With r²SCAN, we obtain for cobalt aluminide [Pm$\bar{3}$m, No. 221] (under (123)[11$\bar{1}$] shear, all other stress components relaxed) (remark: run without spin, though a magnetic state lies lower at the highest stress) a lowest vibrational frequency of a small supercell strained 21% in shear (rigid translations removed, imaginary shown as negative) of 2.50 THz.
With r²SCAN, we obtain for Nb [Im-3m] (in shear on (110) along [1-10], other stresses relaxed) (remark: past the first instability in r2SCAN) a lowest vibrational frequency of a small supercell strained 7% in shear (rigid translations removed, imaginary shown as negative) of 2.40 THz, a lowest vibrational frequency of a small supercell strained 14% in shear (rigid translations removed, imaginary shown as negative) of 2.00 THz and a lowest vibrational frequency of a small supercell strained 19.2% in shear (rigid translations removed, imaginary shown as negative) of 1.16 THz.
With r²SCAN, we obtain for calcium oxide [Fm$\bar{3}$m, No. 225] (under (001)[110] shear, all other stress components relaxed) a lowest vibrational frequency of a small supercell strained 24.5% in shear (rigid translations removed, imaginary shown as negative) of 2.08 THz.
With GGA-PBEsol, we obtain for cobalt [P6$_3$/mmc, No. 194] (under uniaxial tension along [0001], all other stress components relaxed) (remark: past the first instability in PBEsol) a min. phonon freq. (12.5% tensile strain, small-supercell q-points, excl. Γ acoustic modes, imaginary if < 0) of -2.07 THz and a min. phonon freq. (20% tensile strain, small-supercell q-points, excl. Γ acoustic modes, imaginary if < 0) of -3.92 THz.
Calculations on indium arsenide [F$\bar{4}$3m, No. 216] (under (111)[$\bar{1}$$\bar{1}$2] shear, all other stress components relaxed) with r²SCAN yield a lowest vibrational frequency of a small supercell strained 28% in shear (rigid translations removed, imaginary shown as negative) of 0.90 THz.
Calculations on Rh$_2$Si [Pnma, No. 62] (Co$_2$Si structure with b < a < c, under uniaxial tensile stress in the [100] direction) with r²SCAN yield a min. phonon freq. (17.5% tensile strain, small-supercell q-points, excl. Γ acoustic modes, imaginary if < 0) of 1.72 THz.
With GGA-PBEsol, we obtain for iron [Im$\bar{3}$m, No. 229] (under (123)[11$\bar{1}$] shear, all other stress components relaxed) a lowest vibrational frequency of a small supercell strained 17.5% in shear (rigid translations removed, imaginary shown as negative) of 3.81 THz.
Calculations on iridium monosilicide [Pnma, No. 62] (MnP structure with b < a < c, under uniaxial tensile stress in the [010] direction) with r²SCAN yield a min. phonon freq. (15% tensile strain, small-supercell q-points, excl. Γ acoustic modes, imaginary if < 0) of 0.90 THz.